Within r²SCAN, hexagonal GaN (P63mc) with Mn substituting for 2.78% of the Ga atoms (1.2×10²¹ cm⁻³) (periodic array of neutral dopants, at the undoped r2SCAN lattice, a competing form, site symmetry 3m) (remark: not checked against measurements) is found to have a total-energy difference from the preferred dopant configuration with site point group 3m of 1.33 eV, an average bond length around Mn of 1.910 angstrom, a shortest nearest-neighbour bond length at the manganese atom of 1.903 angstrom, a longest Mn nearest-neighbor bond length of 1.930 angstrom and a Mn off-center displacement of 0.02 angstrom.

Within r²SCAN, Ge-substituted ZnO (P63mc, Zn-site dopant fraction 2.08%, dopant density 8.8×10²⁰ cm⁻³) (periodic array of neutral dopants, at the undoped r2SCAN lattice, a competing form, site symmetry m) (remark: not checked against measurements) is found to have a total-energy difference from the preferred dopant configuration with site point group 3m of 0.44 eV, an average bond length around Ge of 2.099 angstrom, a shortest nearest-neighbour bond length at the germanium atom of 1.934 angstrom, a longest Ge nearest-neighbor bond length of 2.579 angstrom and a Ge off-center displacement of 0.13 angstrom.